compound & space group & system & method & remark & result \\
\hline
amorphous Al2O3 on amorphous InGaZnO4 & - & Al atom (bonded to 3 O at 1.76 to 1.78 Å and 1 N at 1.82 Å; bonded to the added N; 0.5 Å into the amorphous Al2O3 from the interface) at an O vacancy with added NH (charge 0; 1.2 Å into the amorphous InGaZnO4 from the interface) in a stack & HSE06 ΔSCF & atoms' shifts narrowly missed their lab check; one small model of the interface; the frozen core made Al's shifts 12% off in test molecules & Al 2p core-level shift (CLS) referenced to the same atom in the defect-free cell -0.22 eV \\
sapphire (Al$_2$O$_3$) & - & V$_\text{O}$-V$_\text{O}$ associate, charge -2, atom: Al with 3 O at 1.92 to 2.16 Å and 1 Al at 2.40 Å, 1.3 Å from the defect & r²SCAN ΔSCF & such values missed their lab check, which had only other elements & ΔE$_B$(Al 2p) relative to the perfect crystal -3.30 eV; initial-state component of the aluminum 2p XPS chemical shift, referenced to the defect-free host -2.40 eV; core-hole screening component of the aluminum 2p XPS chemical shift vs. the defect-free crystal -0.90 eV \\
Al$_2$O$_3$-on-Al$_{0.25}$Ga$_{0.75}$N heterostructure with (0001) substrate orientation & - & Al atom (bonded to 3 O at 1.75 to 1.85 Å and 1 N at 1.88 Å; 3.6 Å from the defect's centre; 0.8 Å into the amorphous Al2O3 from the interface at the N face (000-1) of Al0.25Ga0.75N) at an O vacancy (charge 0; 2.9 Å into the amorphous Al2O3 from the interface at the N face (000-1) of Al0.25Ga0.75N) in a stack & HSE06 ΔSCF & atoms' shifts narrowly missed their lab check; one small model of the interface; the glass has partly ordered; the frozen core made Al's shifts 12% off in test molecules & Al 2p core-level shift (CLS) referenced to the same atom in the defect-free cell 0.10 eV \\
a-Al$_2$O$_3$-coated a-In$_3$GaZn$_2$O$_8$ & - & Al atom (bonded to 5 O at 1.79 to 1.98 Å; 0.8 Å into the amorphous Al2O3 from the interface) in a stack & r²SCAN ΔSCF on HSE06 geometries & atoms' shifts narrowly missed their lab check; one small model of the interface; the frozen core made Al's shifts 12% off in test molecules & core-level shift (CLS) of Al 2p from its mean binding energy at interior sites of the amorphous Al$_2$O$_3$ 0.29 eV \\
rhombohedral LaAlO$_3$ & R$\bar{3}$c, No. 167 & V$_\text{La}$-H$_\text{i}$ associate, charge -2, atom: Al with 6 O at 1.87 to 1.94 Å, 3.2 Å from the defect & HSE06 ΔSCF on r²SCAN geometries & such values missed their lab check, which had only other elements & ΔE$_B$(Al 2p) relative to the perfect crystal -0.24 eV \\
a-Al$_2$O$_3$-coated a-SiO$_2$ & - & Al atom (bonded to 1 H at 1.62 Å and 3 O at 1.71 to 1.81 Å; bonded to the added H; at the interface) at interstitial H (charge -1; 0.3 Å into the amorphous SiO2 from the interface) in a stack & PBEsol ΔSCF on HSE06 geometries & atoms' shifts narrowly missed their lab check; one small model of the interface; includes a wider rearrangement of the stack; atoms move off their sites; the frozen core made Al's shifts 12% off in test molecules & Al 2p chemical shift from the average binding energy in the bulk-like region of the amorphous Al$_2$O$_3$ in the absence of the defect -0.92 eV; initial-state (IS) core-level shift ΔE$_{IS}$ of Al 2p, with the mean binding energy inside the defect-free amorphous Al$_2$O$_3$ taken as zero -0.95 eV; final-state relaxation component of the aluminum 2p photoemission shift from the average line inside the amorphous Al$_2$O$_3$ before the defect is introduced 0.03 eV \\
a-Al$_2$O$_3$-coated a-InGaZn$_4$O$_7$ & - & Al atom (bonded to 6 O at 1.83 to 2.03 Å; 2.1 Å into the amorphous Al2O3 from the interface) in a stack & PBEsol ΔSCF on HSE06 geometries & atoms' shifts narrowly missed their lab check; one small model of the interface; the frozen core made Al's shifts 12% off in test molecules & core-level shift (CLS) of Al 2p from its mean binding energy at interior sites of the amorphous Al$_2$O$_3$ 0.52 eV; initial-state Al 2p core-level shift with respect to the average line position inside the a-Al$_2$O$_3$ 0.65 eV; final-state contribution to the Al 2p core-level shift relative to the mean line inside the amorphous Al$_2$O$_3$ -0.13 eV \\
wurtzite AlN & P6$_3$mc, No. 186 & Mo$_\text{Al}$, charge +3, atom: Al with 4 N at 1.86 to 2.02 Å, 3.2 Å from the defect & HSE06 ΔSCF on r²SCAN geometries & such values missed their lab check, which had only other elements & ΔE$_B$(Al 2p) relative to the perfect crystal 1.69 eV \\
Si-I & - & Al$_\text{Si}$-N$_\text{Si}$ associate, charge 0, atom: Al with 1 N at 2.12 Å and 3 Si at 2.47 Å, part of the defect & HSE06 ΔSCF on r²SCAN geometries & such values missed their lab check, which had only other elements; one k-point can split like atoms by about 0.3 eV & Al 2p core-level shift with respect to Al_Si in the -1 charge state 1.62 eV \\
Al$_2$O$_3$ on the In-terminated (001) face of InAs & - & Al atom (bonded to 6 O at 1.82 to 2.11 Å; 3.4 Å into the amorphous Al2O3 from the interface) in a stack & HSE06 ΔSCF & atoms' shifts narrowly missed their lab check; one small model of the interface; the frozen core made Al's shifts 12% off in test molecules & core-level shift (CLS) of Al 2p from its mean binding energy at interior sites of the amorphous Al$_2$O$_3$ 0.27 eV \\
Al2O3 on 4H-SiC(0001) & - & Al atom (bonded to 3 O at 1.81 to 1.85 Å and 1 C at 2.02 Å; 1.3 Å into the amorphous Al2O3 from the interface at the C face (000-1) of 4H-SiC) in a stack & r²SCAN ΔSCF on HSE06 geometries & atoms' shifts narrowly missed their lab check; one small model of the interface; the frozen core made Al's shifts 12% off in test molecules & core-level shift (CLS) of Al 2p from its mean binding energy at interior sites of the amorphous Al$_2$O$_3$ -0.24 eV \\
Al2O3 on In0.5Ga0.5As(110) & - & Al atom (bonded to 3 O at 1.70 to 1.86 Å and 1 As at 2.45 Å; 1.3 Å into the amorphous Al2O3 from the interface) in a stack & r²SCAN ΔSCF on HSE06 geometries & atoms' shifts narrowly missed their lab check; one small model of the interface; the alloy is an ordered stand-in; the frozen core made Al's shifts 12% off in test molecules & core-level shift (CLS) of Al 2p from its mean binding energy at interior sites of the amorphous Al$_2$O$_3$ -1.46 eV \\
a-Al$_2$O$_3$-coated a-Si$_3$N$_4$ & - & Al atom (bonded to 5 O at 1.82 to 1.92 Å; 4.6 Å into the amorphous Al2O3 from the interface) in a stack & PBEsol ΔSCF on HSE06 geometries & atoms' shifts narrowly missed their lab check; one small model of the interface; the frozen core made Al's shifts 12% off in test molecules & core-level shift (CLS) of Al 2p from its mean binding energy at interior sites of the amorphous Al$_2$O$_3$ 0.28 eV; initial-state Al 2p core-level shift with respect to the average line position inside the a-Al$_2$O$_3$ 0.35 eV; final-state contribution to the Al 2p core-level shift relative to the mean line inside the amorphous Al$_2$O$_3$ -0.07 eV \\
ordered Hf$_{0.5}$Zr$_{0.5}$O$_2$ & Pc, No. 7 & Al$_\text{Hf}$-Al$_\text{Hf}$ associate, polar orthorhombic phase, Hf and Zr in alternate (001) planes, charge -2, atom: Al with 6 O at 1.89 to 2.17 Å, part of the defect & r²SCAN ΔSCF & such values missed their lab check, which had only other elements & Al 2p core-level shift with respect to Al_Hf in the -1 charge state -0.29 eV; initial-state contribution to the Al 2p core-level shift relative to substitutional Al on the Hf site in charge state -1 -0.31 eV; final-state contribution to the Al 2p core-level shift relative to Al on the Hf site in charge state -1 0.02 eV \\
o-HfO$_2$(100) on a-Al$_2$O$_3$ & - & Al atom (bonded to 5 O at 1.76 to 1.95 Å; 5.0 Å into the amorphous Al2O3 from the interface) in a stack & r²SCAN ΔSCF on HSE06 geometries & atoms' shifts narrowly missed their lab check; one small model of the interface; the frozen core made Al's shifts 12% off in test molecules & core-level shift (CLS) of Al 2p from its mean binding energy at interior sites of the amorphous Al$_2$O$_3$ -0.06 eV \\
InGaZnO4 & P2/m & Al on Zn's site next to N on O's site, Ga and Zn ordered in rows, charge 0, on the O site with 2 Ga at 1.89 to 1.90 Å and 2 Zn at 1.99 to 2.34 Å, atom: Al with 4 O at 1.82 to 1.93 Å and 1 N at 1.99 Å, part of the defect & HSE06 ΔSCF on r²SCAN geometries & such values missed their lab check, which had only other elements & Al 2p core-level shift with respect to Al_Ga in the 0 charge state -0.24 eV \\
wurtzite ZnO & P6$_3$mc, No. 186 & Al$_\text{Zn}$-N$_\text{O}$ associate, charge 0, atom: Al with 1 N at 1.81 Å and 3 O at 1.81 Å, part of the defect & PBEsol ΔSCF on r²SCAN geometries & such values missed their lab check, which had only other elements & Al 2p core-level shift with respect to Al_Zn in the +1 charge state -1.06 eV \\
o-Hf$_{0.5}$Zr$_{0.5}$O$_2$(100) on a-Al$_2$O$_3$ & - & Al atom (bonded to 5 O at 1.80 to 1.91 Å; 3.9 Å into the amorphous Al2O3 from the interface) in a stack & r²SCAN ΔSCF on HSE06 geometries & atoms' shifts narrowly missed their lab check; one small model of the interface; the alloy is an ordered stand-in; the frozen core made Al's shifts 12% off in test molecules & core-level shift (CLS) of Al 2p from its mean binding energy at interior sites of the amorphous Al$_2$O$_3$ -0.27 eV \\
Al$_2$O$_3$-on-GaN heterostructure with (0001) substrate orientation & - & Al atom (bonded to 3 O at 1.68 to 1.73 Å; 2.0 Å from the defect's centre; 4.6 Å into the amorphous Al2O3 from the interface at the Ga face (0001) of GaN) at an O vacancy (charge +2; 4.8 Å into the amorphous Al2O3 from the interface at the Ga face (0001) of GaN) in a stack & r²SCAN ΔSCF on HSE06 geometries & atoms' shifts narrowly missed their lab check; one small model of the interface; the glass has partly ordered; includes a wider rearrangement of the stack; the frozen core made Al's shifts 12% off in test molecules; not converged with the cell's size & Al 2p chemical shift from the average binding energy in the bulk-like region of the amorphous Al$_2$O$_3$ in the absence of the defect 1.54 eV \\
amorphous Al2O3 on bixbyite In2O3(001) & - & Al atom (bonded to 5 O at 1.84 to 1.96 Å; 5.8 Å into the amorphous Al2O3 from the interface) in a stack & HSE06 ΔSCF & atoms' shifts narrowly missed their lab check; one small model of the interface; the frozen core made Al's shifts 12% off in test molecules & core-level shift (CLS) of Al 2p from its mean binding energy at interior sites of the amorphous Al$_2$O$_3$ 1.08 eV \\
a-ZrO$_2$-coated a-Al$_2$O$_3$ & - & Al atom (bonded to 4 O at 1.78 to 1.92 Å; 2.1 Å from the defect's centre; 0.1 Å into the amorphous Al2O3 from the interface) at an O vacancy (charge +2; 0.6 Å into the amorphous ZrO2 from the interface) in a stack & r²SCAN ΔSCF on HSE06 geometries & atoms' shifts narrowly missed their lab check; one small model of the interface; includes a wider rearrangement of the stack; the frozen core made Al's shifts 12% off in test molecules & Al 2p chemical shift from the average binding energy in the bulk-like region of the amorphous Al$_2$O$_3$ in the absence of the defect 1.33 eV \\
bixbyite In2O3 & Ia-3 & Al on In's site next to N on O's site, charge +1, on the In site with 6 O at 2.13 to 2.23 Å, atom: Al with 1 N at 1.93 Å and 5 O at 1.94 to 2.01 Å, part of the defect & r²SCAN ΔSCF & such values missed their lab check, which had only other elements & Al 2p core-level shift with respect to Al_In in the 0 charge state 0.26 eV; initial-state contribution to the Al 2p core-level shift relative to substitutional Al on the In site in charge state 0 0.29 eV; final-state contribution to the Al 2p core-level shift relative to Al on the In site in charge state 0 -0.03 eV \\
Mo(110)/a-Al$_2$O$_3$/Mo(110) MIM structure with 6.2 added oxygen atoms per nm² & - & Al atom (bonded to 5 O at 1.77 to 1.97 Å; 5.0 Å into the amorphous Al2O3 from the electrode's outer plane) in a stack & r²SCAN ΔSCF & atoms' shifts narrowly missed their lab check; one small model of the interface; the stack has a lower, rebuilt form; the shift's zero is unsure by a few tenths of an eV; the frozen core made Al's shifts 12% off in test molecules & Al 2p BE shift (reference: mean peak position in amorphous Al$_2$O$_3$, 3–5.5 Å from the metal) 0.40 eV \\
metal-insulator-metal structure with W(110) electrodes and an amorphous Al$_2$O$_3$ dielectric & - & Al atom (bonded to 3 O at 1.82 to 1.95 Å and 4 W at 2.71 to 3.21 Å; 2.2 Å into the amorphous Al2O3 from the electrode's outer plane) in a stack & r²SCAN ΔSCF & atoms' shifts narrowly missed their lab check; one small model of the interface; the stack has a lower, rebuilt form; the shift's zero is unsure by a few tenths of an eV; the frozen core made Al's shifts 12% off in test molecules & Al 2p BE shift (reference: mean peak position in amorphous Al$_2$O$_3$, 3–5.5 Å from the metal) -1.86 eV \\
amorphous Al2O3 between TiN(001) electrodes with 5.2 more O per nm² & - & Al atom (bonded to 5 O at 1.84 to 1.94 Å and 1 N at 2.11 Å; 2.0 Å into the amorphous Al2O3 from the electrode's outer plane) in a stack & LAK ΔSCF on r²SCAN geometries & atoms' shifts narrowly missed their lab check; one small model of the interface; the stack has a lower, rebuilt form; the shift's zero is unsure by a few tenths of an eV; the frozen core made Al's shifts 12% off in test molecules & Al 2p BE shift (reference: mean peak position in amorphous Al$_2$O$_3$, 3–5.5 Å from the metal) 0.04 eV \\
pseudomorphic Al0.5Ga0.5N on GaN(0001) & - & Al atom (bonded to 4 N at 1.89 to 1.91 Å; 6.0 Å into the Al0.5Ga0.5N from the interface at the N face (000-1) of GaN) in a stack & HSE06 ΔSCF & atoms' shifts narrowly missed their lab check; one small model of the interface; the alloy is an ordered stand-in; the frozen core made Al's shifts 12% off in test molecules & E$_B$ − ⟨E$_B$⟩ for Al 2p (average taken inside the Al$_{0.5}$Ga$_{0.5}$N) -0.01 eV \\
monoclinic HfO$_2$ & - & Al$_\text{Hf}$-Sn$_\text{Hf}$ associate, charge -1, atom: Al with 6 O at 1.85 to 2.10 Å, part of the defect & r²SCAN ΔSCF & such values missed their lab check, which had only other elements & Al 2p core-level shift with respect to Al_Hf in the -1 charge state -0.05 eV; initial-state contribution to the Al 2p core-level shift relative to substitutional Al on the Hf site in charge state -1 -0.05 eV; final-state contribution to the Al 2p core-level shift relative to Al on the Hf site in charge state -1 0.00 eV \\
Mg1 O1 & Fm$\bar{3}$m, No. 225 & Al$_\text{Mg}$-H$_\text{i}$ associate, charge 0, atom: Al with 6 O at 1.79 to 2.02 Å, part of the defect & r²SCAN ΔSCF & such values missed their lab check, which had only other elements & Al 2p core-level shift with respect to Al_Mg in the +1 charge state -0.76 eV; initial-state contribution to the Al 2p core-level shift relative to substitutional Al on the Mg site in charge state +1 -0.76 eV; final-state contribution to the Al 2p core-level shift relative to Al on the Mg site in charge state +1 0.00 eV \\
Ti$_3$AlC(001)/a-HfO$_2$/Ti$_3$AlC(001) MIM structure & - & added Al atom (bonded to 1 O at 1.87 Å, 1 C at 2.07 Å and 1 Al at 2.83 Å; in the electrode's outer plane) at Al on Ti's site (in the electrode's outer plane) in a stack & r²SCAN ΔSCF & atoms' shifts narrowly missed their lab check; one small model of the interface; the stack's own moments are left out; the frozen core made Al's shifts 12% off in test molecules & Al 2p XPS peak shift on the binding-energy scale, measured from the mean position inside the defect-free electrode 1.57 eV \\